Formula, Space group, System, Theory, Remark, Result
monoclinic HfO2, P21/c, "Ta on Hf's site next to Zr on Hf's site, charge -1, spin 1, about C1 symmetry, nucleus: Ta with 7 O at 2.10 to 2.26 Å, part of the defect and with the most spin", hybrid DFT (HSE06), "transition-metal guests' couplings missed their lab check; much of the isotropic part may be the PAW potential's error; the PAW potential made test molecules' isotropic parts too large; the orbital term is left out, and may be large; the isotropic part lacks core polarization; in a test radical the isotropic part was over 25% off the all-electron value", ¹⁸¹Ta principal hyperfine constant of smallest magnitude -384 MHz; tantalum-181 hyperfine A-tensor principal value of intermediate magnitude -419 MHz; ¹⁸¹Ta hyperfine tensor principal value of largest magnitude -459 MHz
polar orthorhombic (Pca21) ZrO₂ with La on 6.25% of the cation sites and compensating vacancies on 1.56% of the O sites, -, "in-plane lattice fixed to the polar phase's (111) plane at -3% biaxial strain, most stable orientation of this phase, one Zr₃₀La₂O₆₃ special quasirandom structure", r2SCAN+rVV10, not checked against measurements, energy above the polar Pca2_1 film -1.3 meV per formula unit
monoclinic zirconium oxide, P2₁/c, "complex formed by an O self-interstitial and a substitutional Ge impurity at the Zr site (Oᵢ–Ge_Zr), charge +1, spin 1/2, about C1 symmetry, nucleus: Zr with 8 O at 2.05 to 2.84 Å, 2.84 Å from the atom with the most spin", hybrid DFT (HSE06), the isotropic part is numerically unsure by about 3 MHz; the isotropic part lacks core polarization, smallest-magnitude principal value of the ⁹¹Zr hyperfine tensor 3.25 MHz; ⁹¹Zr hyperfine interaction tensor eigenvalue of second-largest magnitude 3.51 MHz; ⁹¹Zr principal hyperfine coupling constant of largest magnitude 3.95 MHz
thermal atomic layer deposition of iridium on Ir(100) from alternating pulses of Ir(hfac)(CO)₂ and H₂O, -, "doses: 10 Pa for 2 s then 100 Pa for 10 s, with 5 s purges, hfac: hexafluoroacetylacetonate", a mean-field microkinetic model on r2SCAN+rVV10//rev-vdW-DF2 (worse than guessing on published processes), "this model missed its lab check; the model has no sink for the precursor's carbon, so any that stays limits growth", ALD window start temperature (temperature scan 50 to 400 °C) 200 °C
V2AlC, P63/mmc, Zn on V's site, DFT (r2SCAN), not checked against measurements, dissolution energy of Zn with elemental bulk Zn and V as reference states 2.68 eV
clean Co(0001), -, "Ta atom (bonded to 5 Cl, and to 3 Co of the surface) of intact adsorbed TaCl5, adsorbed at a surface density of 1.19 × 10¹⁴ per cm²", PBEsol ΔSCF on r2SCAN+rVV10 geometries, not checked against measurements; about the mean of a spin-split line; less sure for a transition metal in a compound, EB(Ta 4f7/2) + Φ(adsorbate-free surface) − EB(Ta 4f7/2 of Ta bonded to 5 Cl in gas-phase TaCl₅) -4.24 eV
Ti₅Si₃ (pentatitanium trisilicide), P6₃/mcm, "F in an interstitial position (Fᵢ), ground-state configuration, F adjacent to 6 Ti", DFT (r2SCAN), -, net Bader charge of fluorine -0.87 e; V_Bader(F) 10.0 Å3
zircon (ZrSiO₄), -, substitutional Ir impurity at the Si site (Ir_Si), r2SCAN with HSE06 band edges, such peaks were too low in GaN, emission maximum assuming radiative hole capture by a center of charge -1 3.12 eV
amorphous oxide of In and Ga in the atomic ratio 1:1, -, "O atom (bonded to 2 In and 2 Ga; 3.89 Å from the defect) at an O vacancy holding two H (charge +2; as one H on metal and a hydroxyl; the missing O was bonded to 2 In and 2 Ga; nearest metals Ga at 2.0 Å, In at 2.3 Å, Ga at 2.3 Å, In at 3.0 Å and In at 3.3 Å)", DFT (r2SCAN), such values missed their lab check; a learned potential made the glass, oxygen-17 quadrupolar coupling C_Q -3.57 MHz; asymmetry ηQ of the quadrupole coupling tensor 0.31
"hydroxylated α-Al2O3(0001), with 15.3 bridging OH per nm²", -, "reaction O-H* + (O)2SiH2* → (O)3SiH* + H2 (later ligand exchange; following O-H* + SiH2Cl2 → O-SiH2Cl* + HCl and then O-H* + O-SiH2Cl* → (O)2SiH2* + HCl; the grafted Si is bonded to two O of the surface), 1.37 nm² cell", r2SCAN+rVV10, charges from the smooth valence density, transition-state Bader charge of the reacting silicon atom 3.00 e
Si_2O≡Si dangling bond near the Si(001)/Al₂O₃ interface, -, "0.6 Å into the Si from interface 2, the lower (001) face of Si against Al2O3, total charge 0, reaction: Si-H → H in one of that atom's back bonds", HISS, one path at one site in one model; the same calculation in HSE06 missed its lab check, activation energy of the forward reaction 2.29 eV; reverse activation energy 0.10 eV; ΔE = E_final − E_initial 2.19 eV
4H-SiC, P63mc, "Si on C's site next to Ti on Si's site, 4H polytype, charge -1, spin 1/2, on the quasi-cubic site of C and the quasi-cubic site of Si, about Cs symmetry, nucleus: Si with 4 C at 1.83 to 1.95 Å and 1 Ti at 2.64 Å, 2.64 Å from the atom with the most spin, mean of 2 alike", PBEsol on HSE06 geometries, -, spin-up minus spin-down electron count in the atom's Voronoi cell 0.039 electrons
reaction Rh(EtCp)(cod)* → Rh(cyclo[CH2CH2CHCHCH2CHCHCH])(EtCp)* + H* on Rh(111) precovered with 5.7 NH per nm², -, "1.57 nm² cell, cod: 1,5-cyclooctadiene", rev-vdW-DF2, this method missed its lab check on clean surfaces' barriers; it binds differently on the clean surface, "coverage-induced shift of the transition-state energy from its clean-surface value, both relative to the gas phase 1.02 eV"
surface reaction Si₃H₈(a) → SiH₃SiH₂(a) + SiH₃(a) on Si-terminated NiSi₂(111) with Cl preadsorbed at 8.7 atoms nm⁻², -, slab area 1.15 × 10⁻¹⁴ cm² per cell, RPBE//rev-vdW-DF2, "not checked against measurements; the surface itself rearranges; the layer rearranges into a higher form than its reference, and a lower one may exist; an adsorbed state may be short-lived", reaction energy with each species adsorbed separately 3.18 eV
Ni₃Si (trinickel silicide), Pm-3m, substitutional K impurity at the Si site (K_Si), PBEsol on r2SCAN geometries, not checked against measurements, dissolution energy of K with elemental bulk K and Si as reference states 7.01 eV
a-InGaZnO (In:Ga:Zn = 3:1:1), -, "O atom (bonded to 1 In and 2 Ga; 3.42 Å from the defect) at an O vacancy holding one H (charge +1; as H on metal; the missing O was bonded to 3 In and 1 Zn; nearest metals In at 2.1 Å, In at 2.2 Å, Zn at 2.2 Å, In at 2.4 Å and Ga at 2.9 Å)", DFT (r2SCAN), "not checked against measurements; a learned potential made the glass; without the cell's charged background, about 0.2 eV higher per unit of positive charge; with the core hole its sign may differ", "initial-state O 1s core-level binding energy shift relative to the O average in the defect-free film -0.04 eV; O 1s binding energy shift without final-state effects, relative to the same atom in the absence of the defect 0.05 eV"
low-density non-crystalline InGaZnO₄ (mass density 4.75 g/cm³), -, "O atom (of a hydroxyl; neighbours In at 2.13 Å (which has 5 O), In at 2.14 Å (6 O); H at 0.965 Å; 0.96 Å from the defect) at interstitial H (charge +1; as a hydroxyl; nearest metals In at 2.6 Å, In at 2.7 Å, Zn at 3.0 Å, Zn at 3.6 Å and Zn at 3.8 Å), broadening width 1 eV, energies corrected to reproduce the experimental peak in ZnO", r2SCAN with a full core hole, not checked against measurements; a learned potential made the glass, O K-edge absorption cross section at the 1st of 3 peaks 1.78 Mb; O K-edge XAS peak cross-section (peak 2 of 3) 0.61 Mb; absolute height of the 3rd of 3 oxygen K-edge absorption peaks 0.77 Mb
B substituting for Si at the Σ3 (112)[1-10] symmetric tilt grain boundary in diamond-cubic Si, -, "substituting on the most compressed Si site, charge -1, one solute atom per 1.45 nm²", DFT (r2SCAN), "not checked against measurements; no finite-size charge correction; its zero is rough, as the thin grains aren't like the bulk", energy change on moving the solute from a substitutional site in bulk Si to the segregation site -0.26 eV
hydroxylated α-quartz SiO₂(0001) with 9.7 geminal Si–OH per nm², -, "band of the Si-O stretch of OH bonded to Hf and Si (one mode per cell) at the reacting site after the step O-H* + HfCl4 → O-HfCl3* + HCl, computational cell 1.4 nm² in area", DFT (PBEsol), "such values missed their lab check in r2SCAN+rVV10; the product may have lower forms; less sure, as it couples to atoms that were held", harmonic vibrational frequency 803 1/cm
amorphous oxide of In and Zn in the atomic ratio 1:1, -, "Zn atom (bonded to 4 O at 1.88 to 2.14 Å), quenched, defect-free, sample ID 5", DFT (r2SCAN), such values missed their lab check; a learned potential made the glass, zinc-67 quadrupolar coupling C_Q 26.4 MHz; asymmetry ηQ of the quadrupole coupling tensor 0.68
gaseous Pt(CO)3(PH3), -, name: tricarbonyl(phosphine)platinum, binary-encounter-Bethe (BEB) theory on G0W0 levels//ωB97X-D3(BJ), not checked against measurements, Maxwellian EII rate coefficient at kT_e = 2 eV 8.4e-16 m³/s; Maxwellian EII rate coefficient at kT_e = 3 eV 5.4e-15 m³/s; Maxwellian EII rate coefficient at kT_e = 5 eV 3e-14 m³/s; Maxwellian EII rate coefficient at kT_e = 10 eV 1.5e-13 m³/s
wurtzite ZnS with Ca on 4.17% of the cation sites, -, "stress-free, one quasi-random Zn46Ca2S48 cell, lowest unconstrained path found for polarization reversal in 48 formula units", r2SCAN+rVV10, -, volume per cation site at the transition state 40.28 Å3; c/a at the transition state 1.638; computed energy band gap (at the transition state) 2.7 eV
"Si-substituted AlAs (F-43m, 3.12% Si occupancy on the As site, 6.8×10²⁰ cm⁻³)", -, "periodically doped with neutral impurities, r2SCAN cell parameters from before doping, excluding SOC", TASK on r2SCAN geometries, the same calculation in HSE06 missed its lab check, computed Eg(charged) − Eg(neutral) for the undoped host with as many holes in jellium 0.028 eV; optical effective mass m*_opt of the dopant-free host with as many holes and a uniform neutralizing background 0.557 m_0; unscreened plasmon energy of the undoped host at matched hole density in a homogeneous neutralizing background 1.30 eV
MgO, Fm-3m, "Sc on Mg's site next to interstitial H, in its lowest form at each charge", DFT (r2SCAN), the pair may not be bound; not checked against measurements, "minimum eigenvalue of the elastic dipole tensor P(q = +2), electron chemical potential at the VBM (positive for a defect that expands the host) 8.1 eV; median eigenvalue of Pij for q = +2 and EF = Ev (positive = lattice expansion) 13.5 eV; highest elastic dipole principal value for the defect with charge +2, Fermi level at the top of the valence band (expansion positive) 13.5 eV"
"Ge(110), with one H on each top Ge atom", -, "etch step (*Ge)(*GeH)Ge(OH)2 + H2O(g) + NH3(g) → (*Ge)Ge(OH)3 + *GeH2 + NH3(g) (H2O breaking the Ge-Ge chain bond, with NH3 as the proton's relay; once the site has reacted with 1 H2O), 1.36 nm² cell", r2SCAN+rVV10, -, lower limit for the imaginary reaction-coordinate frequency of the activated complex 748 1/cm
tantalum nitride Ta₅N₆, P6₃/mcm, Ir in an interstitial position (Irᵢ), DFT (r2SCAN), -, net Bader charge of iridium -0.18 e; magnetic moment on the Ir atom 0 μ_B; V_rel 16.6 Å3; minimum Ir-N distance 1.98 Å; minimum Ir-Ta distance 2.57 Å
NbCl₅ adsorbed on the N(CH₃)₂-precovered Si-terminated NbSi₂(10-12) surface (3.3 N(CH₃)₂/nm²), -, slab area 1.53 × 10⁻¹⁴ cm² per cell, RPBE//rev-vdW-DF2, "the same calculation in rev-vdW-DF2 missed its lab check on clean surfaces; the layer rearranges into a higher form than its reference, and a lower one may exist; it may split as it lands; the search may have missed a lower arrangement of the layer", ΔE_ads relative to the clean surface (positive = weaker adsorption) 1.99 eV
hexagonal gallium(III) nitride, -, "complex formed by Be in an interstitial position and a substitutional B impurity at the Ga site (Beᵢ–B_Ga), charge +1, spin 1/2, about Cs symmetry, nucleus: N with 1 B at 1.64 Å, 1 Be at 1.80 Å and 3 Ga at 2.04 to 2.11 Å, 1.64 Å from the atom with the most spin, mean of 2 alike", DD-PBE0 on HSE06 geometries, this charge is never the stable one, isotropic ¹⁴N hfcc 16.4 MHz; axial part b of the ¹⁴N hyperfine interaction (A∥ = a_iso + 2b) 2.86 MHz; ¹⁴N NQCC 1.37 MHz; spin-up minus spin-down electron count in the atom's Voronoi cell 0.056 electrons
Cl loss from Si₂Cl₆* to give SiCl₂SiCl₃* and Cl* on the Si-terminated (111) facet of CoSi₂ already carrying 5.4 Co adatoms per nm², -, slab area 1.12 × 10⁻¹⁴ cm² per cell, harmonic transition-state theory on optB88-vdW//rev-vdW-DF2, "the same calculation in rev-vdW-DF2 missed its lab check on clean surfaces' barriers; the saddle is mainly another motion than the bond's breaking; may be too fast, as any rise to the separated fragments isn't counted", log10 of the forward rate constant in s⁻¹ at 200 °C 11.2; log10 of the forward rate constant in s⁻¹ at 300 °C 11.4; log10 of the forward rate constant in s⁻¹ at 400 °C 11.5; reactive sticking coefficient at 300 °C (log10) 0.0
"TiO₂(110) (rutile, clean surface)", -, "Si atom (in C3H9Si; bonded to 3 C, and to O of the surface) of reacted SiMe3Cl (split into C3H9Si (on O) and Cl (on Ti)), adsorbed at a surface density of 0.87 × 10¹⁴ per cm²", r2SCAN+rVV10, other products may be lower, "minimum bond distance r_min(Si–C) 1.86 Å; length of the longest silicon–carbon bond 1.88 Å; Si(adsorbate)-O(surface) bond distance 1.70 Å; height along the surface normal, measured from the adsorbate-free slab's topmost heavy atom 1.7 Å"
gas-phase dissociative ionization e⁻ + Cu(nacnac)(N2) → Cu(N2) + nacnac⁺ (rearranged) + 2 e⁻, -, "nacnac: N,N'-dimethyl-2,4-pentanediiminato", B2GP-PLYP-D3(BJ)//ωB97X-D3(BJ), "not checked against measurements; a ligand is only loosely held, with no true bond", 0 K thermochemical threshold energy 8.73 eV
"Nb(110) surface carrying 9.8 adsorbed fluorine atoms per nm², with no termination before adsorption", -, "removal of one surface atom as NbF3(g), periodic surface cell, 0.92 nm² in area", RPBE//r2SCAN+rVV10, not checked against measurements; an upper bound, "removal energy at the easiest site found, with any ligands taken from the surface 5.79 eV"